Calculated properties

| formula | case | method | remark | result |
|---|---|---|---|---|
| reaction Ru(CH2CHCHCH2)(PhEt)* → Ru(CH2CHCHCH)(PhEt)* + H* on Ru(10-15) | PhEt: ethylbenzene | rev-vdW-DF2 | this method missed its lab check | activation barrier from the adsorbed reactant 0.67 eV; energy of the transition state relative to the gas-phase reactant -3.84 eV |
| reaction SiCl2OC(CH3)(CHC(CH3)(O))* → acac* + SiCl2* on Ni/Si-terminated NiSi(010) (axes b < a < c) | acac: acetylacetonate | optB88-vdW//rev-vdW-DF2 | the same calculation in rev-vdW-DF2 missed its lab check; the barrier may be too low, as DFT didn't follow the whole path | activation barrier from the adsorbed reactant 0.30 eV |